Calculated properties

r²SCAN predicts that AlV4B5 (space group Amm2) has an average volume per atom of 9 Å³/atom. PBEsol gives ZrCuGa (space group Pnma) an average volume per atom of 16 Å³/atom. PBEsol gives InCu3Au (space group Imma) an average volume per atom of 14 Å³/atom. OFR2 gives Rb2AsOF5 (space group I4mm) an average volume per atom of 17 Å³/atom. PET-OMat-S (machine-learned potential) gives Al4NiSc2Ge2 (space group I4/mmm) an average volume per atom of 17 Å³/atom. r²SCAN gives Zn6Au3Ca2 (space group P-62m) an average volume per atom of 19 Å³/atom. r²SCAN gives ordered SnSe0.25S0.25Te0.5 (space group Pm) an average volume per atom of 31 Å³/atom. r²SCAN predicts that Bi3Ga (space group Pm-3m) has an average volume per atom of 29 Å³/atom. PBEsol predicts that ordered PbSe0.4Te0.6 (space group I4/mmm) has an average volume per atom of 31 Å³/atom. r²SCAN predicts that Sn5Pt2 (space group R-3m) has an average volume per atom of 24 Å³/atom. PBEsol gives Al2GaIn3Mn6 (space group Cm) an average volume per atom of 15 Å³/atom. r²SCAN predicts that Bi2ZnSc6 (space group P-62m) has an average volume per atom of 23 Å³/atom.